## tetragonal BaMgAsF [P4/nmm, No. 129]
r2SCAN meta-GGA results
minimum barium–fluorine bond distance d_min: 2.65 Å
minimum magnesium–arsenic bond distance d_min: 2.68 Å

## As2O5 [P41212]
r2SCAN meta-GGA results
maximum polar LO phonon wavenumber: 956 1/cm